Simulation summary

Q: What does HSE06 ΔSCF on r2SCAN geometries give for a Sc–O defect pair (Sc<sub>Al</sub>–O<sub>N</sub>) in wurtzite AlN (charge -1, atom: Sc with 3 N at 2.06 to 2.21 Å and 1 O at 2.08 Å, part of the defect) (remark: such values missed their lab check, which had only other elements)?
A: The core-level Sc 2p binding-energy shift (relative to Sc on Al's site at charge 0) is -1.63 eV.

Q: What does r2SCAN ΔSCF give for a F–Sc defect pair (F<sub>i</sub>–Sc<sub>Ga</sub>) in wurtzite GaN (charge -1, atom: Sc with 1 F at 1.97 Å and 4 N at 2.09 to 2.15 Å, part of the defect) (remark: such values missed their lab check, which had only other elements)?
A: The core-level Sc 2p binding-energy shift (relative to Sc on Ga's site at charge 0) is -0.31 eV, the initial-state part of the Sc 2p shift (relative to Sc on Ga's site at charge 0) is -0.33 eV and the final-state (screening) part of the Sc 2p shift (relative to Sc on Ga's site at charge 0) is 0.02 eV.

Task: estimate the PBEsol ΔSCF on r2SCAN geometries result for a Sc–S defect pair (Sc<sub>Hf</sub>–S<sub>O</sub>) in monoclinic HfO<sub>2</sub> (charge -1, on the O site with 3 Hf at 2.04 to 2.14 Å, atom: Sc with 6 O at 2.04 to 2.58 Å and 1 S at 2.35 Å, part of the defect) (remark: such values missed their lab check, which had only other elements).
Answer: core-level Sc 2p binding-energy shift (relative to Sc on Hf's site at charge -1) -0.48 eV

Q: What does PBEsol ΔSCF on r2SCAN geometries give for P on Si's site next to Sc on Si's site in 4H-SiC [P63mc] (4H polytype, charge 0, on the Si site with 4 C at 1.88 to 1.89 Å, atom: Sc with 4 C at 2.10 to 2.14 Å, part of the defect) (remark: such values missed their lab check, which had only other elements)?
A: The core-level Sc 2p binding-energy shift (relative to Sc on Si's site at charge -1) is 0.47 eV.

Task: estimate the HSE06 ΔSCF on r2SCAN geometries result for a Sc–F defect pair (Sc<sub>Hf</sub>–F<sub>O</sub>) in HfZrO<sub>4</sub> [Pc] (polar orthorhombic phase, Hf and Zr in alternate (001) planes, charge 0, on the O site with 2 Hf at 2.04 to 2.13 Å and 1 Zr at 2.17 Å, atom: Sc with 6 O at 2.11 to 2.31 Å and 1 F at 2.15 Å, part of the defect) (remark: such values missed their lab check, which had only other elements).
Answer: core-level Sc 2p binding-energy shift (relative to Sc on Hf's site at charge -1) 0.39 eV